DFT results

hybrid DFT (HSE06) predicts that Ni2PtPd (space group No. 123) has a calculated VBM–CBM gap of 0.00 eV.

rev-vdW-DF2 predicts that Hf5Si (space group No. 155) (keeping the Ti5Si lattice) has a calculated VBM–CBM gap of 0.00 eV.

LDA (VWN) predicts that RbCa2Cl5 (space group No. 71) (pressurized to 1.5 GPa) has a calculated VBM–CBM gap of 4.49 eV.

hybrid DFT (HSE06) gives MgSe (space group No. 136) a calculated VBM–CBM gap of 3.62 eV. Experimentally, MgSe (zincblende, F-43m) has a band gap of 4.0 eV.

hybrid DFT (HSE06) gives LaCuOS (space group P4/nmm) a calculated VBM–CBM gap of 2.98 eV. As measured, LaCuOS (P4/nmm) has a band gap of 3.1 eV (298 K).

hybrid DFT (HSE06) predicts that Si3C (space group C2/m) (-1.5% biaxial strain in the (001) plane) has a calculated VBM–CBM gap of 0.00 eV.

HISS predicts that CsRbGeBr3Cl (space group No. 107) has a calculated VBM–CBM gap of 2.00 eV.

ωB97X gives CaGaPO (space group No. 156) a calculated VBM–CBM gap of 7.14 eV.

DFT (LDA) predicts that MgScTa (space group No. 156) has a calculated VBM–CBM gap of 0.00 eV.

hybrid DFT (HSE06) predicts that Au2ZnGeSe4 (space group No. 82) has a calculated VBM–CBM gap of 0.22 eV.

DFT-PBEsol predicts that Y2Ag3 (space group No. 139) (keeping the Sc2Ag3 lattice) has a calculated VBM–CBM gap of 0.00 eV.

DD-RSH-CAM gives AuC2N3 (space group No. 63) (+2.4% biaxial strain in (001), no Poisson relaxation) (remark: doubtful: the step to a band edge, which was taken from another method's bands, may not hold here) a calculated VBM–CBM gap of 4.96 eV.